DFT results

PET-OMat-S (machine-learned potential) predicts that Ni2Pt2GeSi3 (Pm) has a Hill-averaged shear modulus G_H of 57.09 GPa, a Young's modulus (Voigt–Reuss–Hill average) of 152.7 GPa, a maximum zone-centre phonon frequency ω_max of the modelled cell of 434.6 cm^-1 and an alloy formation enthalpy from the Pm parent compounds Ni4GeSi3 and Pt4GeSi3 of 11.88 meV/atom.
r2SCAN gives ordered InAs0.75P0.25 (P-43m) (remark: doubtful) a Hill-averaged shear modulus G_H of 30.16 GPa, a Young's modulus (Voigt–Reuss–Hill average) of 77.58 GPa, a Poisson's ratio (Hill) of 0.286, a Vickers hardness predicted by an empirical model of 4.555 GPa, a speed of sound (longitudinal, polycrystalline) of 4.340 km/s and a transverse sound velocity v_t of the polycrystalline aggregate of 2.376 km/s.